DFT results

| compound | system | theory | remark | result |
|---|---|---|---|---|
| a-SiO2 (4.1 OH/nm²) | reaction O-[C3H9Si]* + Ru(EtCp)2 → O-Ru(EtCp)* + [C3H9Si]EtCp (Ru(EtCp)2 = bis(ethylcyclopentadienyl)ruthenium) at a full inhibitor layer of hexamethyldisilazane (bound by SiMe3(NHSiMe3) + H* → SiC3H9* + SiC3H11N; 2.8 per nm²), less one molecule per cell,, 1.45 nm² cell | ωB97M-V//r2SCAN+rVV10 | not checked against measurements; a higher saddle may lie on the way; from a constrained structure, not a true saddle; one patch of a glass that a learned potential made; the slab has a lower form | E_TS − E(separated reactants) 2.96 eV; reaction barrier from the adsorbed state 3.80 eV |
| amorphous Si3N4 film surface with NH2 and NH site densities of 4.3 and 4.3 nm⁻², respectively | reaction [C7H5O2]* + MoCl5 → Cl* + [C7H5O2]MoCl4 at a full inhibitor layer of benzoic acid (bound by PhCOOH + NH2* → C7H5O2* + NH3; 4.3 per nm²), less one molecule per cell,, 1.16 nm² cell | HSE06-D3(BJ)//r2SCAN+rVV10 | not checked against measurements; its edge-sharing tetrahedra may be unusually reactive; one patch of a glass that a learned potential made; the slab has a lower form | E_TS − E(separated reactants) 1.51 eV; ΔE_r for forming the adsorbed products from the non-interacting reactants -0.43 eV; reaction energy from the separated reactants to the separated products 0.29 eV |
| bare Ru(0001) surface | reaction [CHO2]* + HfCl4 → Cl* + [CHO2]HfCl3* at a full inhibitor layer of HCOOH (bound by HCOOH → CHO2* + ½ H2; 7.6 per nm²), less one molecule per cell,, 1.57 nm² cell | rev-vdW-DF2//r2SCAN+rVV10 | not checked against measurements | E_TS − E(separated reactants) -1.32 eV; reaction barrier from the adsorbed state 0.30 eV; ΔE_r for forming the adsorbed products from the non-interacting reactants -1.33 eV |
| bare W(110) surface | reaction [C6H13S]* + Hf(NMe2)4 → NMe2* + [C6H13S]Hf(NMe2)3 (Hf(NMe2)4 = tetrakis(dimethylamido)hafnium) at a full inhibitor layer of hexanethiol (bound by HexSH → C6H13S* + ½ H2; 6.1 per nm²), less one molecule per cell,, 1.48 nm² cell | r2SCAN+rVV10 | not checked against measurements; from a constrained structure, not a true saddle; the reference layer relaxed to a lower form | E_TS − E(separated reactants) 5.64 eV; reaction barrier from the adsorbed state 6.39 eV |
| a-HfO2 (6.7 OH/nm²) | reaction O-[C4H12NSi]* + HfI4 → O-HfI3* + [C4H12NSi]I at a full inhibitor layer of bis(dimethylamino)dimethylsilane (bound by SiMe2(NMe2)2 + H* → SiC4H12N* + C2H7N; 1.7 per nm²), 1.19 nm² cell | rev-vdW-DF2//r2SCAN+rVV10 | not checked against measurements; an unconfirmed saddle; one patch of a glass that a learned potential made | E_TS − E(separated reactants) 1.37 eV; reaction barrier from the adsorbed state 1.88 eV |
| a-Al2O3 (7.2 OH/nm²) | reaction O-H* + SiH3Me → O-SiH2Me* + H2 (SiH3Me = methylsilane), 1.11 nm² cell | rev-vdW-DF2//r2SCAN+rVV10 | r2SCAN+rVV10 missed its lab check on barriers; a higher saddle may lie on the way; one patch of a glass that a learned potential made; other bonds change too; the slab has a lower form | E_TS − E(separated reactants) 0.34 eV |